1. rutile (titanium(IV) oxide), magnesium-for-titanium substitution paired with a magnesium-for-titanium substitution (Mg(Ti)–Mg(Ti)), charge -1, spin 1/2, about C1 symmetry, nucleus: O with 1 O at 1.32 Å, 2 Mg at 2.03 to 2.25 Å and 1 Ti at 2.56 Å, 1.32 Å from the atom with the most spin: HSE06 hybrid DFT (remark: this charge is never the stable one) principal ¹⁷O hyperfine value (smallest in size) 38.9 MHz, principal ¹⁷O hyperfine value (middle in size) 41.7 MHz, principal ¹⁷O hyperfine value (largest in size) -199 MHz, core-polarization part of the isotropic ¹⁷O hyperfine coupling 64.9 MHz
2. monoclinic zirconium oxide, chromium-for-zirconium substitution (Cr(Zr)), charge -1, spin 3/2, about C1 symmetry, nucleus: O with 1 Cr at 1.94 Å and 2 Zr at 2.05 to 2.07 Å, 1.94 Å from the atom with the most spin: HSE06 hybrid DFT principal ¹⁷O hyperfine value (smallest in size) -0.18 MHz, principal ¹⁷O hyperfine value (middle in size) 1.07 MHz, principal ¹⁷O hyperfine value (largest in size) 6.63 MHz, core-polarization part of the isotropic ¹⁷O hyperfine coupling -0.47 MHz
3. HfZrO4 (hafnium zirconate) (#7), lanthanum-for-hafnium substitution paired with a tantalum-for-hafnium substitution (La(Hf)–Ta(Hf)), polar orthorhombic phase, Hf and Zr in alternate (001) planes, charge -1, spin 1/2, about C1 symmetry, nucleus: O with 1 Hf at 2.12 Å, 2 Zr at 2.15 to 2.23 Å and 1 Ta at 2.23 Å, 2.23 Å from the atom with the most spin: HSE06 hybrid DFT principal ¹⁷O hyperfine value (smallest in size) 2.84 MHz, principal ¹⁷O hyperfine value (middle in size) 3.78 MHz, principal ¹⁷O hyperfine value (largest in size) -6.57 MHz, core-polarization part of the isotropic ¹⁷O hyperfine coupling 1.59 MHz
4. sapphire (aluminium oxide), manganese-for-aluminum substitution (Mn(Al)), charge 0, spin 2, about C1 symmetry, nucleus: O with 3 Al at 1.83 to 1.96 Å and 1 Mn at 2.08 Å, 2.08 Å from the atom with the most spin: HSE06 hybrid DFT principal ¹⁷O hyperfine value (smallest in size) -7.99 MHz, principal ¹⁷O hyperfine value (middle in size) -8.55 MHz, principal ¹⁷O hyperfine value (largest in size) -14.0 MHz, core-polarization part of the isotropic ¹⁷O hyperfine coupling 1.36 MHz